Calculated properties

According to r²SCAN+rVV10, the etch step (*Ge)SiH2Cl + H2O(g) → *GeH + SiH2Cl(OH)(g) (H2O breaking the last Si-Ge back bond) on Ge(111), with one H on each top Ge atom (1.25 nm² cell) (remark: not checked against measurements) has an E_ads of the reactant (negative if bound) of -0.19 eV, a ΣE(isolated products) − ΣE(isolated reactants) of -0.55 eV, a reaction energy ΔEr (free reactants to adsorbed products, desorption excluded) of -0.78 eV and a desorption energy of the gas-phase product of 0.23 eV.